Simulation summary

formula  space group  system  theory  remark  result
gas-phase abstraction ScCp2Cl + CH3 → ScCp2 + CH3Cl  -  -  transition-state theory with Eckart tunneling on PW6B95-D3(BJ)//ωB97X-D3(BJ)  not checked against measurements  base-10 logarithm of the limiting high-pressure rate constant k∞ in cm³ molecule⁻¹ s⁻¹ at 100 °C -27.3; base-10 logarithm of the limiting high-pressure rate constant k∞ in cm³ molecule⁻¹ s⁻¹ at 200 °C -23.9; base-10 logarithm of the limiting high-pressure rate constant k∞ in cm³ molecule⁻¹ s⁻¹ at 300 °C -21.9; base-10 logarithm of the limiting high-pressure rate constant k∞ in cm³ molecule⁻¹ s⁻¹ at 400 °C -20.6
Al(N(CH3)2)3 adsorbed on Al/Sc-terminated Al3Sc(111) precovered with 5.4 I per nm²  -  lateral cell area: 2.03 nm²  RPBE//rev-vdW-DF2  the same calculation in rev-vdW-DF2 missed its lab check on clean surfaces; the surface itself rearranges; it binds differently on the clean surface  change in adsorption energy relative to the clean surface (positive = weaker binding) 1.98 eV
AlP (F-43m) with Zn on 1.56% of the Al sites (3.8×10²⁰ cm⁻³)  -  periodic array of neutral dopants, at the undoped r2SCAN lattice, no spin-orbit coupling  TASK on r2SCAN geometries  not checked against measurements  Fermi level position below the VBM in a rigid-band model of the undoped host with the same number of holes 0.082 eV; density of states at EF with the host bands unperturbed and EF shifted to give the same hole concentration 6.8e+21 per eV per cm³
low-density amorphous structure of InGaZnO4 at 5.24 grams per cubic centimetre  -  H atom (neighbours Ga at 1.64 Å (which has 3 O), Ga at 1.84 Å (3 O); nearest O at 2.65 and 2.74 Å) at an O vacancy holding one H (charge 0; as H on metal; the missing O was bonded to 2 Ga and 1 Zn; nearest metals Ga at 1.8 Å, Ga at 1.8 Å, In at 3.0 Å, Zn at 3.1 Å and Zn at 4.0 Å)  LAK on r2SCAN geometries  not checked against measurements; a learned potential made the glass; this form is never the stable one in HSE06  isotropic hyperfine constant A_iso of ¹H 30.3 MHz; smallest-magnitude eigenvalue of the ¹H hyperfine matrix 27.4 MHz; ¹H A-tensor principal value (middle by absolute value) 28.7 MHz; strongest principal hyperfine coupling to the hydrogen-1 nucleus 34.8 MHz
Ge(110), each top Ge atom capped by one H, after adsorption of 4.4 H nm⁻²  -  removal of one surface atom as GeH3(g), A = 1.36 nm² per surface cell  r2SCAN+rVV10  not checked against measurements; a rebuilt layer, which a real surface needn't reach; an upper bound  E_rem, lowest value among the sites found, any ligands sourced from the surface 2.70 eV
non-crystalline In-Ga oxide of metal composition In:Ga = 1:2  -  O atom (neighbours Ga at 1.96 Å (which has 5 O), Ga at 1.98 Å (5 O), In at 2.23 Å (5 O), In at 2.29 Å (5 O); 3.21 Å from the defect) at interstitial H (charge -1; as H on metal; nearest metals Ga at 1.8 Å, In at 2.1 Å, In at 2.4 Å, In at 3.3 Å and Ga at 3.5 Å)  LAK ΔSCF on r2SCAN geometries  not checked against measurements; a learned potential made the glass; usually not the lowest form at this charge; includes a lasting rearrangement of the glass; without the cell's charged background, about 0.2 eV higher per unit of positive charge  O 1s binding energy relative to the average for oxygen in the defect-free film -0.71 eV
bare β-Ga2O3(010)  -  Cl atom (in Cl3Zr; bonded to Zr) of reacted ZrCl4 (split into Cl3Zr (on Ga and O) and Cl (on Ga)), coverage 0.73 per nm²  r2SCAN+rVV10  the surface is metastable, as it has a lower form; other products may be lower  d(Cl–Zr) 2.38 Å; vertical position with respect to the top non-H surface atom prior to adsorption 3.9 Å
In-site Nb in free-standing InSe single layer  -  -  hybrid DFT (HSE06)  such values missed their lab check  transition level ε(+/0) measured from the VBM 0.72 eV; transition level ε(+/0) measured down from the CBM 1.55 eV; ε(+1/0) vs. vacuum -5.72 eV; transition level ε(0/−) measured from the VBM 2.44 eV; transition level ε(0/−) measured down from the CBM -0.17 eV; ε(0/-1) vs. vacuum -3.99 eV
non-crystalline Ga-Zn oxide of metal composition Ga:Zn = 1:2  -  O atom (bonded to 2 Ga and 1 Zn; 2.97 Å from the defect) at an O vacancy (charge 0; the missing O was bonded to 2 Ga and 2 Zn; nearest metals Ga at 1.5 Å, Zn at 1.5 Å, Ga at 1.9 Å, Zn at 2.9 Å and Ga at 3.5 Å)  HSE06 on r2SCAN geometries  such values missed their lab check; a learned potential made the glass  NQCC C_Q for ¹⁷O 4.70 MHz
H/4H-SiC(0001) at a coverage of one H on every surface Si site  -  etch step (*C)3Si• + C2F6(g) → (*C)3SiF + CF3(CF2)(g) (the dangling bond taking F from C2F6), 0.98 nm² slab model  r2SCAN+rVV10  on the hexagonally stacked one of this polytype's two terraces  zero-point energy correction to the barrier relative to the adsorbed reactant -0.06 eV; ZPE correction to ETS (referenced to the separated reactants) -0.05 eV; ZPE correction to the reactant adsorption energy 0.01 eV; ZPE contribution to the overall reaction energy (reactants and products both separated) -0.03 eV
S_Se + V_Se (same atomic plane) in a free-standing 2H-WSe2 ML  -  -  r2SCAN+rVV10  not checked against measurements  charge-neutral formation energy with chemical potentials from α-S and solid Se 2.45 eV
bare bixbyite Y2O3(111) slab  -  etch step CH2F2(g) → CH2F (on 1 O and 1 Y) + F (on 3 Y) (CH2F2 breaking its C-F bond), 1.94 nm² slab model  HSE06-D3(BJ)//r2SCAN+rVV10  -  calculated E_gap (thin slab, incl. surface states, before reaction) 4.36 eV; slab valence band maximum (VBM) including surface states, relative to vacuum, before reaction -6.38 eV; lowest unoccupied level of the slab relative to the vacuum level before reaction -2.01 eV; calculated transition-state bandgap of the thin slab with surface states 2.35 eV; calculated electronic gap of the thin slab model with surface-bound products, counting surface states 4.38 eV
bare rutile SnO2(110)  -  etch step *OH + *OH → *O + H2O(g) (H2O forming from OH and a neighbouring OH; once the site has reacted with 2 HBr), 1.29 nm² cell  HSE06-D3(BJ)//r2SCAN+rVV10  not checked against measurements; sensitive to the slab's thickness; the initial surface may have a lower form  reaction energy to separated products 2.45 eV; ΔE to the adsorbed products, before desorption 1.69 eV
Mo3Al  Pm-3n, #223  free-standing wire, 0.81 nm across and running along [110],, 24 atoms per unit cell, composition Al6Mo18  DFT (r2SCAN)  magnetic here, unlike the bulk, perhaps spuriously; functionals differ widely on its moments; its moments gain little, and may vanish with more k-points  maximum atomic magnetic moment 0.46 Bohr magnetons; minimum local magnetic moment (negative if antiparallel to the largest) -0.08 Bohr magnetons; net magnetic moment per 24-atom cell (sum of atomic moments) 1.60 Bohr magnetons
clean (111) surface of palladium  -  C atom (bonded to H, N and C, and to Pd of the surface; one of 2 alike) of intact adsorbed pyridine, coverage = 0.95/nm2  RPBE ΔSCF on r2SCAN+rVV10 geometries  not checked against measurements  core-level C 1s binding-energy shift (relative to C bonded to H, N and C in gaseous pyridine, after adding the adsorbate-free surface's work function) -1.33 eV
MoF6* → MoF5* + F* on Si-terminated tetragonal MoSi2(112) with 7.3 F/nm² preadsorbed  -  lateral cell area: 1.24 nm²  harmonic transition-state theory on RPBE//rev-vdW-DF2  the surface itself rearranges; the layer rearranges into a higher form than its reference, and a lower one may exist; may include a further rebuilding of the surface; any barrier to entering the layer is left out; the saddle is mainly another motion than the bond's breaking; may be too fast, as any rise to the separated fragments isn't counted  common logarithm of the reaction probability per surface collision from the gas phase at 300 °C, layer blocking not included -8.5
cubic indium(III) oxide  -  Zn substitutional on In neighboring a N substitutional on O, charge +3, spin 1/2, on the In site with 6 O at a mean 2.19 Å, about C1 symmetry, nucleus: In with 6 O at 2.10 to 2.24 Å, 3.03 Å from the atom with the most spin  r2SCAN on HSE06 geometries  -  indium-115 quadrupole coupling constant eQV_zz/h 153 MHz; spin-up minus spin-down electron count in the atom's Voronoi cell 0.009 electrons
RhAl (rhodium aluminide)  Pm-3m, #221  vacancy-assisted Ta migration, substitutional on the Al site, paired with V_Al  optB86b-vdW on r2SCAN geometries  the same calculation in r2SCAN missed its lab check; may not be converged with the cell's size  Ea for diffusion at constant cv 3.05 eV
short-circuited TiN(111)/Hf0.5Zr0.5O2(001)/TiN(111) capacitor with a polar Pca2_1 film and Ti-terminated electrodes  -  8 cation planes thick, ordered alloy, rock-salt TiN strained to fit the film, abrupt single-domain model, polarization counted from cubic fluorite, with W in place of the metal of the electrode's first plane at its top interface, at the top electrode  r2SCAN+rVV10  this method missed its lab check; includes any change in the interface's bonding  Φn(P away from electrode) − Φn(P toward electrode) -0.27 eV; effective screening length λ -0.023 Å
clean (110) surface of tantalum  -  surface Ta atom (bonded to 10 Ta, and to Cl and Al of the adsorbate; level with the adsorbate-free surface's top heavy atom) beside reacted AlMe2Cl (split into C2H5Al (on Ta), H (on Ta) and Cl (on Ta)), coverage = 0.81/nm2  r2SCAN on r2SCAN+rVV10 geometries  other products may be lower  Q_Bader of Ta (ground state) 0.12 e; Bader charge on core-ionised Ta, counting the hole's positive charge -0.61 e
the aqueous cleavage of the Ti-N bond of Ti(OH)3-NH2 (a cluster model of the oxidised surface of a nitride of Ti) by HO2⁻ (keeping its O-O bond)  -  3 further explicit waters, etchant at 1 mol/L, a path on which the metal first binds the new group  PBE0-D3(BJ)/SMD//B3LYP-D4  this method missed its lab check; the metal has fewer neighbors than in many solids, so may react far more easily than its film; the metal may hold too few waters; ωB97M-V's barriers on metals are below measured ones  overall free-energy barrier ΔG‡ (25 °C, largest climb from the reactants or any earlier minimum) 26.7 kJ mol⁻¹; log10 of the Eyring rate constant per bond (s⁻¹) at 25 °C and 1 M etchant 8.1
α-quartz GeO2  P3121  N on O's site next to interstitial H, charge +1, spin 1/2, about C1 symmetry, nucleus: H with 1 N at 1.04 Å, part of the defect, 1.04 Å from the atom with the most spin  PBEsol on HSE06 geometries  -  isotropic ¹H HFCC a_iso -43.3 MHz; ¹H anisotropic hyperfine constant b (A∥ = a + 2b) 25.2 MHz; spin-up minus spin-down electron count in the atom's Voronoi cell 0.043 electrons
fragmentation of surface-bound Ni(CH2CHCH2)2 into surface-bound Ni(CH2CHCH2) and CH2CHCH2 on NiAl(110) with Al/Ni termination and a pre-existing Ni adlayer of 22.4 atoms nm⁻²  -  lateral cell area: 0.94 nm²  harmonic transition-state theory on r2SCAN+rVV10//rev-vdW-DF2  the same calculation in rev-vdW-DF2 missed its lab check on clean surfaces' barriers; the surface itself rearranges; may include the slab's own magnetism; the layer rearranges into a higher form than its reference, and a lower one may exist; an adsorbed state may be short-lived; the barrier may be too high, as the path starts above the reactants' lowest state; the saddle has no imaginary mode on a rigid slab; the saddle is mainly another motion than the bond's breaking; may be too fast, as any rise to the separated fragments isn't counted  log10 of the forward rate constant in s⁻¹ at 200 °C 7.7; log10 of the forward rate constant in s⁻¹ at 300 °C 8.5; log10 of the forward rate constant in s⁻¹ at 400 °C 9.1
Cu2O  Pn-3m  interstitial S, in the lowest form on its migration path  DFT (PBEsol)  a rival form or path lies close; depends on the cell's size; not checked against measurements  relaxation volume in charge state 0 17.3 Å³